The band of the rock of CH3 bonded to Si (mixed with the wag of SiH2 bonded to C and Ge; 2 modes per cell) at the reacting site after the step SiH3CH3(g) → SiH2CH3* + H* (at neighbouring atoms of two dimers in one row (bare Ge and bare Ge)) on clean, 2×1-reconstructed (001) face of silicon (2.4 nm² supercell) was studied in rev-vdW-DF2 (remark: not checked against measurements; the product may have lower forms), where its IR intensity per cell with the field normal to the surface equals 87 km/mol.